Computed values

[detailed balance with unit sticking on r²SCAN+rVV10//rev-vdW-DF2] Ta(CH₃)₃Cl₂ adsorbed on the nitrogen-terminated (101̄1) face of epsilon-phase TaN (remark: the same calculation in rev-vdW-DF2 missed its lab check on binding energies; some starts fell apart, so it may be short-lived): log10 of the desorption rate constant in s⁻¹ at 200 °C = -19.5, log10 of the desorption rate constant in s⁻¹ at 300 °C = -12.6, log10 of the desorption rate constant in s⁻¹ at 400 °C = -7.7
[LDA on PBEsol geometries] Co (P63/mmc), randomly placed P atoms on Co sites, 6.2 per 100 lattice sites, begun with parallel moments: average magnitude of the atomic magnetic moments = 1.29 μ_B, highest absolute value of the atom-resolved magnetic moments mi = 1.53 μ_B
[HSE06 on r²SCAN geometries] an extra Mo atom in amorphous GeSe2, charge +2, Fermi level at mid-gap, mean over cells' lowest sites (remark: not checked against measurements; a learned potential made the glass; the guest binds to a flaw of the glass in some cells; the glass settled further in some cells): dissolution energy with respect to a free Mo atom = -4.31 eV
[DFT (r2SCAN)] a Si dangling bond (backed by two C and one N) near the interface of nitrided SiO2 on 4H-SiC(11-20), 0.6 Å into the 4H-SiC from interface 2, total charge 0, reaction: Si• + NH3 → Si-NH2 + H (remark: one path at one site in one model; the bonds that change differ from those named; only H's modes are counted; not checked against measurements): zero-point energy correction to the forward activation energy, with hydrogen = -0.203 eV, ΔE_ZPE‡ (forward, D) = -0.143 eV, zero-point shift of the backward barrier, protium = 0.091 eV, ΔE_ZPE,rev (D) = 0.065 eV, ΔE_ZPE (reaction, H) = -0.294 eV, change in reaction energy due to zero-point energy, deuterated = -0.208 eV
[optB88-vdW//rev-vdW-DF2] Ti(NH₂)I adsorbed on TiN(100) exposing both N and Ti atoms (remark: the same calculation in rev-vdW-DF2 missed its lab check): E_f (vs. Ti(s), HI(g), NH₃(g), H₂(g)) = -3.09 eV
[RPBE ΔSCF on r²SCAN+rVV10 geometries] bare Rh(111) slab, F atom (bonded to W, and to Rh of the surface; one of 3 alike) of intact adsorbed WF6, θ = 1.01 nm⁻² (remark: its lab check passed, but had no case like this): F 1s BE (vs. EF, one-point calibration to experiment) = 683.37 eV
[transition-state theory on ωB97M(2)//PBE0-D3(BJ)] gas-phase reaction TiCp2Cl2 + HF → TiCp2FCl + HCl (remark: not checked against measurements; the barrier from the reactants' complex may be much higher): lg(k′/s⁻¹) at 200 °C and 100 Pa coreactant partial pressure, pseudo-first-order = -2.3, lg(k′/s⁻¹) at 300 °C and 100 Pa coreactant partial pressure, pseudo-first-order = -1.5, lg(k′/s⁻¹) at 400 °C and 100 Pa coreactant partial pressure, pseudo-first-order = -0.8
[DFT (r2SCAN)] asymmetric 41.0° grain boundary (1 -11 7)/(3 -3 1) (Σ57) in fluorite NiSi2 (remark: not checked against measurements): interfacial energy of the grain boundary = 0.93 J/m²
[optB88-vdW//rev-vdW-DF2] the reaction cyclo[C(C(C)(CH2))CH(O)CHC(C)CHCH]* + O* → cyclo[C(C(C)(CH2))CH(O)CC(C)CHCH]* + OH* on Ru(0001) (remark: the same calculation in rev-vdW-DF2 missed its lab check): transition-state energy relative to the separately adsorbed reactants = 2.21 eV
[RPBE ΔSCF on r²SCAN+rVV10 geometries] bare Mo(110), N atom (bonded to H and 2 C, and to Mo of the surface) of intact adsorbed HNMe2, coverage 0.89 per nm² (remark: not checked against measurements): core-level N 1s binding-energy shift (relative to N bonded to H and 2 C in gaseous HNMe2, after adding the adsorbate-free surface's work function) = -0.31 eV
[HSE06 ΔSCF on r²SCAN geometries] bixbyite In2O3 (Ia-3), Hf on In's site, charge +1, on the In site with 6 O at 2.13 to 2.23 Å, atom: O with 1 Hf at 2.08 Å and 3 In at 2.19 to 2.30 Å, 2.1 Å from the defect (remark: such values missed their lab check): O 1s core-level binding energy shift from the defect-free crystal = 0.62 eV
[ωB97M-V//ωB97X-D3(BJ)] gas-phase dissociation GaF3(thf)⁺ (in loosely held pieces) → GaF2(thf)⁺ + F, thf: tetrahydrofuran (remark: not checked against measurements): 0 K dissociation energy = 2.01 eV